[r2SCAN] F4KTl3 in No. 6: unit cell dimension a = 5.505 Å, length of lattice vector b = 5.190 Å, unit cell dimension c = 5.931 Å, volumetric mass density = 7.139 g cm⁻³, mean nearest-neighbor separation = 2.465 Å, angle β between the conventional lattice vectors a and c = 91.83 degrees
[r2SCAN] ordered Sn0.5Si0.5O2 in No. 65, -3% biaxial strain in the (001) plane: unit cell dimension a = 6.067 Å, length of lattice vector b = 6.234 Å, unit cell dimension c = 3.016 Å, volumetric mass density = 6.138 g cm⁻³, mean nearest-neighbor separation = 1.809 Å, shortest Sn nearest-neighbour distance = 2.004 Å